Simulation summary

| crystal | symmetry | functional | result | measured |
|---|---|---|---|---|
| SrSn₃S₄ | R3̄m, rhombohedral | PBEsol | elastic tensor component C44 48.88 GPa; Poisson's ratio νH in the Hill approximation 0.272; aggregate compressional wave velocity VP 4.599 km/s; polycrystalline transverse sound velocity 2.576 km/s; ΘD (elastic) 293.1 K | - |
| ordered MgSn₀.₅Ge₀.₅Se₃ | R3, rhombohedral | SevenNet-l3i5 (machine-learned potential) | elastic tensor component C44 11.06 GPa; Poisson's ratio νH in the Hill approximation 0.374; aggregate compressional wave velocity VP 3.865 km/s; polycrystalline transverse sound velocity 1.734 km/s; ΘD (elastic) 200.8 K | - |
| TiIrPt2 | P4/mmm | PET-OMat-S (machine-learned potential) | elastic tensor component C44 180.8 GPa; Poisson's ratio νH in the Hill approximation 0.266; aggregate compressional wave velocity VP 5.011 km/s; polycrystalline transverse sound velocity 2.832 km/s; ΘD (elastic) 380.2 K | - |
| BaLaZn₂Sb₂ | P3̄m1, trigonal | PET-MAD-S 1.6 (machine-learned potential) | elastic tensor component C44 32.92 GPa; Poisson's ratio νH in the Hill approximation 0.254; aggregate compressional wave velocity VP 3.701 km/s; polycrystalline transverse sound velocity 2.125 km/s; ΘD (elastic) 229.3 K | - |
| SrNiLiGa | R3m, rhombohedral | MACE-MPA-0 (machine-learned potential) | elastic tensor component C44 11.95 GPa; Poisson's ratio νH in the Hill approximation 0.298; aggregate compressional wave velocity VP 3.844 km/s; polycrystalline transverse sound velocity 2.061 km/s; ΘD (elastic) 246.4 K | - |
| Zr4NiSn | I422 | MACE-MPA-0 (machine-learned potential) | elastic tensor component C44 37.10 GPa; Poisson's ratio νH in the Hill approximation 0.350; aggregate compressional wave velocity VP 4.671 km/s; polycrystalline transverse sound velocity 2.244 km/s; ΘD (elastic) 272.9 K | - |
| VAlC₂ | P3m1, trigonal | PET-OMat-S (machine-learned potential) | elastic tensor component C44 84.34 GPa; Poisson's ratio νH in the Hill approximation 0.303; aggregate compressional wave velocity VP 8.046 km/s; polycrystalline transverse sound velocity 4.280 km/s; ΘD (elastic) 640.8 K | - |
| Sc₂ZnGeO₆ | R3̄, rhombohedral | SevenNet-0 (machine-learned potential) | elastic tensor component C44 54.16 GPa; Poisson's ratio νH in the Hill approximation 0.307; aggregate compressional wave velocity VP 6.760 km/s; polycrystalline transverse sound velocity 3.564 km/s; ΘD (elastic) 530.9 K | - |
| HfZrMoRh | F-43m | PBEsol | elastic tensor component C44 61.63 GPa; direction-averaged ωp 5.214 eV; ρ0λ averaged over transport directions 9.769 10⁻¹⁶ Ω m²; Poisson's ratio νH in the Hill approximation 0.311; aggregate compressional wave velocity VP 5.027 km/s; polycrystalline transverse sound velocity 2.634 km/s | - |
| Ti₂Rh | I4/mmm, tetragonal | PET-OMAD-S (machine-learned potential) | elastic tensor component C44 90.10 GPa; Poisson's ratio νH in the Hill approximation 0.302; aggregate compressional wave velocity VP 5.815 km/s; polycrystalline transverse sound velocity 3.096 km/s; ΘD (elastic) 419.2 K | Ti2Rh (phase not stated): Debye temperature 478 K (calorimetric) |
| Ti6N | P-31m | PET-OMat-S (machine-learned potential) | elastic tensor component C44 68.23 GPa; Poisson's ratio νH in the Hill approximation 0.276; aggregate compressional wave velocity VP 6.775 km/s; polycrystalline transverse sound velocity 3.771 km/s; ΘD (elastic) 501.8 K | - |
| KBaSrO6I | R3 | MACE-MPA-0 (machine-learned potential) | elastic tensor component C44 15.23 GPa; Poisson's ratio νH in the Hill approximation 0.307; aggregate compressional wave velocity VP 3.992 km/s; polycrystalline transverse sound velocity 2.106 km/s; ΘD (elastic) 262.7 K | - |
| CuIn₃N₂S₂ | P4̄m2, tetragonal | HSE06 | elastic tensor component C44 48.93 GPa; Poisson's ratio νH in the Hill approximation 0.330; aggregate compressional wave velocity VP 5.139 km/s; polycrystalline transverse sound velocity 2.591 km/s; ΘD (elastic) 328.7 K | - |
| AgHg2InTe4 | I-42m | r2SCAN | elastic tensor component C44 20.25 GPa; Poisson's ratio νH in the Hill approximation 0.346; aggregate compressional wave velocity VP 2.970 km/s; polycrystalline transverse sound velocity 1.439 km/s; ΘD (elastic) 147.5 K | - |
| Ti2Zr3WC3 | P3m1 | PET-OMAD-S (machine-learned potential) | elastic tensor component C44 30.70 GPa; Poisson's ratio νH in the Hill approximation 0.321; aggregate compressional wave velocity VP 5.384 km/s; polycrystalline transverse sound velocity 2.766 km/s; ΘD (elastic) 377.2 K | - |
| W₃Ru₅ | P6̄m2, hexagonal | PET-OMAD-S (machine-learned potential) | elastic tensor component C44 119.5 GPa; Poisson's ratio νH in the Hill approximation 0.339; aggregate compressional wave velocity VP 5.636 km/s; polycrystalline transverse sound velocity 2.780 km/s; ΘD (elastic) 383.4 K | - |